Computed values

compound; case; theory; remark; result
Mg diffusion within the Σ5 symmetric tilt grain boundary with (210) boundary plane and [001] tilt axis in fcc Ir; -; DFT-r2SCAN; this method missed its lab check; "activation energy for diffusion along [001] (including any defect formation energy) 2.97 eV; activation energy for diffusion along [1-20] (including any defect formation energy) 3.25 eV; change in diffusion activation energy from bulk to boundary (direction of lowest activation energy) -1.29 eV; ΔQ + E_seg for the direction of lowest activation energy, with ΔQ = Q_gb − Q_bulk -1.81 eV"
titanium diffusion along the (20-21)[1-210] symmetric tilt grain boundary in hexagonal close-packed ruthenium; -; RPBE; the same calculation in r2SCAN missed its lab check; "activation energy for diffusion along [1-210] (including any defect formation energy) 2.94 eV; activation energy for diffusion along [10-1-4] (including any defect formation energy) 4.22 eV; change in diffusion activation energy from bulk to boundary (direction of lowest activation energy) -1.79 eV; ΔQ + E_seg for the direction of lowest activation energy, with ΔQ = Q_gb − Q_bulk -2.26 eV"
Ag hopping along the Ir/TiN coincidence interface (Ir(111) ∥ TiN(111), Ti-terminated); domain-matched at 16:13 surface unit cells, 13.9° twist, TiN carrying strains of 0.8% and 0.8%; DFT-PBEsol; "the same calculation in r2SCAN missed its lab check; an idealized interface; metastable, as the host can rebuild around the defect"; "activation energy for diffusion along [-101] (including any defect formation energy) 4.04 eV; activation energy for diffusion along [1-21] (including any defect formation energy) 4.04 eV; change in diffusion activation energy from bulk to boundary (direction of lowest activation energy) -0.37 eV; ΔQ + E_seg for the direction of lowest activation energy, with ΔQ = Q_gb − Q_bulk -0.72 eV"
Ti diffusion along the coincidence interface of Ru(0001) with two sheets of graphene; graphene strained by -1% and -1% to fit a 13:16 surface-cell match at 13.9° rotation; rev-vdW-DF2; "the same calculation in r2SCAN missed its lab check; an idealized interface"; "activation energy for diffusion along [2-1-10] (including any defect formation energy) 3.11 eV; activation energy for diffusion along [01-10] (including any defect formation energy) 3.11 eV; change in diffusion activation energy from bulk to boundary (direction of lowest activation energy) -1.93 eV; ΔQ + E_seg for the direction of lowest activation energy, with ΔQ = Q_gb − Q_bulk -2.87 eV"
Mo hopping along the Rh/TiN coincidence interface (Rh(111) ∥ TiN(111), N-terminated); domain-matched at 16:13 surface unit cells, 13.9° twist, TiN carrying strains of -0.4% and -0.4%; RPBE; "the same calculation in r2SCAN missed its lab check; an idealized interface"; "activation energy for diffusion along [-101] (including any defect formation energy) 2.19 eV; activation energy for diffusion along [1-21] (including any defect formation energy) 2.19 eV; change in diffusion activation energy from bulk to boundary (direction of lowest activation energy) -1.49 eV; ΔQ + E_seg for the direction of lowest activation energy, with ΔQ = Q_gb − Q_bulk -1.96 eV"